DFT results

CaMgAg4 [F-43m] by HSE06 hybrid DFT => calculated band gap E_g 0.00 eV